We ran PBE0-D3(BJ)/SMD//B3LYP-D4 on the hydrolysis of the Si-Si bond in SiF3-SiH2OH (a cluster model of silicon) in aqueous solution (3 additional explicit water molecules, pure water, associative mechanism) (remark: this method missed its lab check) and found that its free energy of the pre-reaction complex with respect to the isolated reactants at 25 °C is 15.6 kJ/mol, its free energy of TS1 (Si–O formation with H transfer) relative to the isolated reactants at 25 °C is 30.7 kJ/mol, its G_rel of the 1st intermediate (adduct, T = 25 °C, referenced to separated reactants) is 4.7 kJ/mol, its G_rel of the second TS (Si–Si bond rupture, 25 °C, zero at the isolated reactants) is 93.0 kJ/mol, its ΔG of the second intermediate vs. separated reactants (bond broken, new group bound to the center, 25 °C) is 68.1 kJ/mol and its TS3 Gibbs energy vs. free reactants (2 H transfers, 25 °C) is 92.2 kJ/mol.
We ran RPBE on r2SCAN geometries on Mn diffusion via vacancies in hexagonal tantalum mononitride (space group P-62m, #189) (replacing tantalum, with a tantalum-site vacancy as its partner) (remark: the same calculation in r2SCAN missed its lab check; may not be converged with the cell's size) and found that its extrinsic diffusion activation energy (fixed vacancy concentration) is 4.19 eV.
We ran PBEsol on HSE06 geometries on an Au substitutional on Si (AuSi) in 3C-silicon carbide (3C polytype, charge +1, spin 1, about C1 symmetry, nucleus: Si with 4 C at 1.87 to 1.88 Å, 1.87 Å from the atom with the most spin) (remark: the ground state is unsure) and found that its spin density integrated over the atom's Voronoi cell is 0.015 electrons.
We ran r2SCAN+rVV10 with PBEsol's Born charges and ε∞ on La/Al co-doped BaTiO3 perovskite (1 La replacing Ba and 1 Al replacing Ti per 8 f.u.) (one stress-free quasi-random supercell, space group: R3m, pseudocubic axes: a ≤ b ≤ c, single domain, temperature: 0 K, strain: fixed) (remark: this method missed its lab check; the cell is polar, so this may be a frozen ferroelectric's response) and found that its isotropic average of the static dielectric tensor is 92.2, its static k-value in the a direction is 92.2, its εb(0) is 92.2 and its c-axis static dielectric constant is 92.2.
We ran LC-ωPBE-D3(BJ)/SMD//B3LYP-D4 on the aqueous cleavage of the Si-O bond of Si(OH)3-OAs(OH)2 (a cluster model of arsenic-doped oxide) by HF2⁻ with NH4⁺ (associative mechanism, 3 additional explicit waters, preformed etchant complex at 1 mol/L) (remark: this method missed its lab check) and found that its free energy of activation ΔG_act (25 °C, max. rise from reactants or any prior minimum) is 45.5 kJ/mol and its log10 k (Eyring, per bond, k in s⁻¹, 25 °C, 1 M preassociated etchant) is 4.8.
We ran RPBE//r2SCAN+rVV10 on the reaction NiH* + F* + H2(g) → NiH2* + HF(g) at a top Ni atom (originally bonded to 5 F) on (110) NiF2 (simulation cell with a 1.20 nm² cross-section parallel to the surface) (remark: not checked against measurements) and found that its reaction energy ΔE for taking up the ligand is 0.50 eV.
We ran r2SCAN on antipolar orthorhombic (Pbca) HfO2 where Ca occupies 3.12% of the cation sites and the O sublattice has 1.56% compensating and 3.12% uncompensated vacancies (unstressed, disorder represented by a single Hf31CaO61 quasirandom cell) (remark: not checked against measurements) and found that its shortest edge length of the pseudo-cubic unit cell is 5.007 Å, its intermediate axis length of the pseudocubic unit cell is 5.065 Å and its largest pseudocubic lattice parameter is 5.229 Å.
When [B(C6H5O7)(OH)]⁻(aq) (tetrahedral, singlet, ligand bound by 1 alcohol O and 2 carboxyl O, protonated at carboxyl O; ligand, in any protonation state: citrate) is calculated with B3LYP-D4/C-PCM with 12 explicit outer waters, the mean B–O(alcohol) bond length is 1.461 Å, the avg. d(B–O_carboxyl) is 1.524 Å, the mean boron–oxygen distance for coordinated OH⁻ is 1.401 Å, the no. of H-bonds donated to outer H₂O is 1 and the total number of HBs accepted from the outer solvating waters is 6.
When the gas-phase oxidative addition Ru(cymene) + CH3OH → RuH(cymene)(CH3O) (cymene: p-cymene) is calculated with PW6B95-D3(BJ)//ωB97X-D3(BJ) (ωB97X-V for some structures) (remark: the same calculation in ωB97M-V missed its lab check on activation energies), the 298 K activation enthalpy for the triplet channel measured from the separated-reactant asymptote is 27.0 kJ/mol.
We ran r2SCAN on a Zn atom (bonded to 4 O; 3.79 Å from the defect) at an O vacancy holding two H (charge +2; as one H on metal and a hydroxyl; the missing O was bonded to 2 In, 1 Ga and 1 Zn; nearest metals Zn at 2.0 Å, In at 2.2 Å, In at 2.3 Å, Ga at 2.5 Å and In at 3.4 Å) in a-InGaZnO (In:Ga:Zn = 1:2:1) (remark: not checked against measurements; a learned potential made the glass; without the cell's charged background, about 0.2 eV higher per unit of positive charge; with the core hole its sign may differ) and found that its Zn 1s binding energy shift in the initial-state approximation, relative to the Zn mean in the pristine film is 0.90 eV and its initial-state Zn 1s core-level binding energy shift relative to the same atom in the defect-free structure is 0.29 eV.
We ran HSE06 on a S substitutional on O complexed with an O vacancy (SO–VO) in monoclinic hafnia (space group P2_1/c, #14) (ground-state configuration in each charge state) (remark: not checked against measurements) and found that its Ω_rel at q = 0 is 2.4 Å^3, its strain derivative of the formation energy in charge state 0 under tensile biaxial strain in the (001) plane is -243 meV/% and its strain derivative of the defect formation energy under uniaxial tension along [100], charge state 0 is -18 meV/%.
When antisite Ga on the As sublattice complexed with a N substitutional on As (GaAs–NAs) in zinc blende gallium(III) arsenide (space group F-43m, #216) (charge -2, Cs symmetry, local vibrational mode: the highest of 3) is calculated with r2SCAN, the change in harmonic vibrational frequency on ¹⁵N labelling of the ¹⁴N atom of the defect is -15.2 1/cm.
When one additional Co atom in normal-density a-SiO2 (bond-switching model) (q = +3, EF = Eg/2 above the VBM, average of the lowest-energy sites of all cells) is calculated with DD-PBE0 on r2SCAN geometries (remark: not checked against measurements; the glass is a bond-switching model; charge or spin leaves the guest in some cells), the insertion energy relative to an isolated Co atom is 3.76 eV.
When Ti at an interstitial site (Ti(i)) in CdI2-type hafnium disulphide is calculated with HSE06 (remark: a lower state may be missing; not converged with the cell's size; a less sure level; less sure for a partly filled d or f shell; the guest may have taken a host atom's site; this method missed its lab check), the trap level Et − Ev (4+/3+) is 0.34 eV and the trap depth Ec − Et (4+/3+) is 1.52 eV.
We ran r2SCAN with HSE06 band edges on a Bi substitutional on In (BiIn) in cubic ordered In0.25Al0.75P (space group P-43m, #215) (chemically ordered alloy) and found that its most positive thermodynamically stable charge state is 2 e and its lowest stable charge state q is 0.00 e.
When an Ir substitutional on Ba (IrBa) in tetragonal BTO is calculated with DD-RSH-CAM (remark: the perfect host is probably unstable at 0 K; this charge state isn't settled), the nearest-neighbour distance dNN of Ir (neighbour: O), charge +2 is 1.90 Å, the distance of the Ir atom from the lattice site, charge +2 is 1.04 Å, the nearest-neighbour distance dNN of Ir (neighbour: O), charge +1 is 1.91 Å, the distance of the Ir atom from the lattice site, charge +1 is 1.05 Å, the nearest-neighbour distance dNN of Ir (neighbour: O), charge 0 is 1.96 Å and the distance of the Ir atom from the lattice site, charge 0 is 1.54 Å.